DFT results

| Compound | Symmetry | System | Theory | Remark | Result |
|---|---|---|---|---|---|
| monoclinic NbNiO4 (001) | No. 12 | 18.4 Å thick film | GGA-PBEsol | - | near-Fermi-level density of states (DOS, window half-width ≈ 0.2 eV) 0.233 states/eV per atom; near-EF spin polarization 4.30 %; maximum site-projected spin moment 0.946 μ_B |
| MgHgZn2S4 | R3m | (11-20) surface, 3.9 Å film | HSEsol | - | VBM depth below vacuum 6.9 eV |
| monoclinic VFrTe2 (001) | No. 15 | 8.5 Å thick film | r²SCAN | - | mean nearest-neighbour distance 2.934 angstrom; film thickness (nucleus to nucleus) 7.912 angstrom; shortest nearest-neighbor distance 2.481 angstrom |
| trigonal CsNO2 | No. 152 | radium substitutional on cesium (Ra_Cs), sublattice concentration 1/9 | HSE | doubtful: it includes the strain energy of another functional's geometry | substitution energy -0.1 eV |
| tetragonal Al5Cu4Ni (101) | No. 123 | 11.6 Å thick film | HSE | doubtful: it includes the strain energy of another functional's geometry | surface formation energy 1.4 J m-2 |
| trigonal Ga2Rh2Ge | No. 164 | - | r²SCAN | - | cell length a 4.143 angstrom; c-axis length 5.212 angstrom |
| tetragonal Zn2PdZr2 (100) | No. 127 | 10.0 Å thick film | HSE | - | workfunction 3.4 eV |
| tetragonal InAu6Cr | No. 123 | - | HSE | not the ground state | near-Fermi-level density of states (DOS, window half-width ≈ 0.4 eV) 0.288 states/eV per atom; near-EF spin polarization 7.94 %; maximum site-projected spin moment 4.161 μ_B |